DFT results

DFT (r2SCAN) gives a freestanding [111]-oriented nanowire, 1.27 nm in diameter, of Al (Fm$\bar{3}$m) (55 atoms per repeat) (remark: not checked against measurements) an excess energy with respect to bulk at 0 K of 0.359 eV per atom and an excess energy per unit nominal surface area at 0 K of 1.15 J m⁻².

RPBE on rescaled r2SCAN geometries predicts that a freestanding [111]-oriented nanowire, 1.65 nm in diameter, of W (Im$\bar{3}$m) (37 atoms per repeat) (remark: not checked against measurements) has an excess energy with respect to bulk at 0 K of 0.795 eV per atom and an excess energy per unit nominal surface area at 0 K of 3.25 J m⁻².

RPBE on rescaled r2SCAN geometries gives an isolated 0.4 nm thick (110) slab of AlNi (Pm$\bar{3}$m) (2 atomic layers) (remark: not checked against measurements) an excess energy with respect to bulk at 0 K of 0.558 eV per atom and an excess energy per unit nominal surface area at 0 K of 1.49 J m⁻².

RPBE on rescaled PBEsol geometries gives an isolated 3.05 nm thick (110) slab of Pt (Fm$\bar{3}$m) (22 atomic layers) (remark: not checked against measurements) an excess energy with respect to bulk at 0 K of 0.103 eV per atom and an excess energy per unit nominal surface area at 0 K of 1.62 J m⁻².

RPBE on rescaled r2SCAN geometries predicts that a free-standing 2.23 nm thick (110) film of Mo (Im-3m) (10 atomic layers) (remark: not checked against measurements) has an excess energy with respect to bulk at 0 K of 0.236 eV per atom and an excess energy per unit nominal surface area at 0 K of 2.66 J m⁻².

DFT (r2SCAN) predicts that a free-standing 0.95 nm thick (111) film of Ag (Fm-3m) (4 atomic layers) (remark: not checked against measurements) has an excess energy with respect to bulk at 0 K of 0.207 eV per atom and an excess energy per unit nominal surface area at 0 K of 0.91 J m⁻².

PBEsol on rescaled r2SCAN geometries gives a free-standing 1.2 nm diameter [110] nanowire of RuAl (Pm-3m) (36 atoms per repeat, as Al18Ru18) (remark: not checked against measurements) an excess energy with respect to bulk at 0 K of 0.805 eV per atom and an excess energy per unit nominal surface area at 0 K of 2.93 J m⁻².

RPBE on rescaled r2SCAN geometries predicts that an isolated 0.44 nm thick (0001) slab of Si$_2$Ta (P6$_2$22) (2 atomic layers) (remark: not checked against measurements) has an excess energy with respect to bulk at 0 K of 0.840 eV per atom and an excess energy per unit nominal surface area at 0 K of 2.00 J m⁻².

RPBE on rescaled r2SCAN geometries predicts that a freestanding [010]-oriented nanowire, 1.65 nm in diameter, of NiSi (Pnma) (60 atoms per repeat, as Ni30Si30) (remark: not checked against measurements; partly reconstructed from the ideal cut) has an excess energy with respect to bulk at 0 K of 0.330 eV per atom and an excess energy per unit nominal surface area at 0 K of 1.78 J m⁻².

PBEsol on rescaled r2SCAN geometries predicts that an isolated 1.86 nm thick (100) slab of Au (Fm$\bar{3}$m) (9 atomic layers) (remark: not checked against measurements) has an excess energy with respect to bulk at 0 K of 0.136 eV per atom and an excess energy per unit nominal surface area at 0 K of 1.18 J m⁻².

RPBE on rescaled r2SCAN geometries gives an isolated 3.07 nm thick (111) slab of Al$_3$Sc (Pm$\bar{3}$m) (13 atomic layers) (remark: not checked against measurements) an excess energy with respect to bulk at 0 K of 0.078 eV per atom and an excess energy per unit nominal surface area at 0 K of 1.09 J m⁻².

DFT (r2SCAN) predicts that a free-standing 0.63 nm diameter [110] nanowire of NiSi2 (Fm-3m) (9 atoms per repeat, as Ni3Si6) (remark: not checked against measurements) has an excess energy with respect to bulk at 0 K of 0.878 eV per atom and an excess energy per unit nominal surface area at 0 K of 1.69 J m⁻².